Simulation summary

cubic SrTiO3 in Pm-3m, interstitial K / DD-RSH-CAM (remark: a lower state may be missing; this method missed its lab check on levels) / photoluminescence linewidth at room temperature for recombination of a valence-band hole with the defect in charge state 0: 0.75 eV